DFT results

r²SCAN+D3(BJ) run on W4Se5Te3 (space group Cm), +3.6% uniaxial strain along [010], other dimensions held finished: electron band mass = 0.47 m0
BEEF-vdW run on Pt5NiAs (space group P4/mmm) finished: DOS near E_F (about ±0.4 eV) = 1.070 states/eV per atom, largest atomic spin magnetic moment = 0.871 μB
DFT-HSE06 run on Pt5Ag (space group P4/mmm), +1.6% biaxial strain in the (100) plane finished: calculated band gap = 0.00 eV
OFR2 run on Ag5Co4Nb (space group P4/mmm) finished: net magnetic moment μ = 0.71 μB per atom